Computed values

With r²SCAN+rVV10, we obtain for BaYAlSe₄ (P2₁/m) a gap slope with pressure of -58.9 meV/GPa, a calculated gap slope with log volume of 2.29 eV, a calculated least direct gap slope with log volume of 0.67 eV and a hydrostatic bulk modulus of 39.0 GPa.